Calculated properties

Compound	Space group	Functional	Bulk modulus [GPa]
TlGdSe2	P63/mmc, No. 194	r2SCAN	42
SbAsS3	P21/c, No. 14	r2SCAN+rVV10	20
MgPTe3	R-3, No. 148	r2SCAN+rVV10	24
ZrSn3O8	P21212, No. 18	PBEsol	178